Compound & System & Theory & Remark & Result \\
\hline
a free-standing (-111) film of 6 cation layers cut from monoclinic (P21/c) ZrO2 & bare, doped with 2 Lu for Zr and 1 O vacancy per 44 Å² cell, dopants in the second cation layer & r2SCAN+rVV10 & not checked against measurements; includes a move of the O vacancy to the surface & lutetium dissolution energy (bixbyite Lu2O3 in, monoclinic ZrO2 out) 0.169 eV per Lu; change in the vacuum level difference across the slab relative to the undoped slab (surface closer to the dopants minus surface farther away) -0.71 eV \\
(10-10) slab in vacuum with 6 cation layers cleaved from bulk wurtzite AlN (space group P6_3mc) & 3x2 cell, bare film, Lu-doped at 1 Al sites, cell area 92 Å², dopants in the central layers & r2SCAN+rVV10 & not checked against measurements & solution energy (taking up rock-salt LuN and giving off wurtzite AlN) 1.711 eV per Lu; absolute value of the change in the vacuum potential jump on dopant incorporation 0.07 eV \\